crystal, symmetry, method, result
Nb3NiAl3Si2, P-62m, r²SCAN, reflection dip wavelength λ_dip 560 nm; reflectance at the local minimum of the reflection spectrum 41 %
CaZn4Sn3, P4/mmm, r²SCAN, ρ_calc 5.96 g cm⁻³
AgDySb2, "P4/nmm, No. 129", r²SCAN, dysprosium 5d density of states at the Fermi energy per eV per dysprosium atom 0.22; silver 4d density of states at the Fermi energy per eV per silver atom 0.058; antimony 5s density of states at the Fermi energy per eV per antimony atom 0.027; antimony 5p density of states at the Fermi energy per eV per antimony atom 0.37
Cu3Te4, "C2/m, No. 12", r²SCAN, shortest Cu–Cu distance 2.65 Å; nearest-neighbour bond length d(Cu–Te) 2.68 Å
Ca2Ni4SiP3, P4mm, r²SCAN, volume 14 A^3/atom
Ga12IrSc4, "Im-3m, No. 229", r²SCAN, imaginary part of the dielectric constant due to interband transitions at 0.5 eV 104; imaginary part of the dielectric constant due to interband transitions at 0.75 eV 74; imaginary part of the dielectric constant due to interband transitions at 1 eV 40; imaginary part of the dielectric constant due to interband transitions at 1.25 eV 43; imaginary part of the dielectric constant due to interband transitions at 1.5 eV 37; imaginary part of the dielectric constant due to interband transitions at 2 eV 20
Rb6ZnFeO5, Cm, r²SCAN+U, volume 22 A^3/atom
Ag2KS4Sb, "I-42m, No. 121", r²SCAN+rVV10, dE_g/dP -101 meV/GPa; calculated band gap volume deformation potential 3.20 eV; calculated logarithmic volume derivative of the minimum direct bandgap 4.72 eV; bulk modulus −V(∂P/∂V) 31.8 GPa